DFT results

## monoclinic CCa2Fe2Pb2 (C2/m, no. 12)
PET-OMat-S (machine-learned potential) results
bulk modulus B0: 49 GPa

## D022 InPd3, [100], [001] shear strain component = +3.6%
DFT-PBEsol results
electronic DOS in a window of about ±0.2 eV centered on the Fermi energy: 0.440 states/eV per atom
⟨vF⟩: 5.908 10⁵ m/s
strain energy: 5.687 meV/atom
stress in shear: 3.199 GPa